First-principles data

N_O + H near the interface of amorphous Al₂O₃ on amorphous In₃GaZn₂O₈, distance from interface 1 into the amorphous In₃GaZn₂O₈: 2.4 Å | HSE06 hybrid DFT (remark: one site in one model; a metastable level; the glass itself may hold the carrier; the passivant doesn't stay bonded at the defect; includes a wider rearrangement of the stack; this method missed its lab check) | Et − Ev (+2/+1), a-In₃GaZn₂O₈ 2.05 eV
near-interfacial V_O in an amorphous HfO₂/In₃GaZn₂O₈ bilayer, both layers amorphous, distance from interface 1 into the amorphous HfO₂: 0.1 Å | HSE06 hybrid DFT (remark: one site in one model; one charge is only metastable; the defect moves or rebonds away from this site; a lower structure may be missing; this method missed its lab check) | Et − Ev (+2/0), a-In₃GaZn₂O₈ 2.94 eV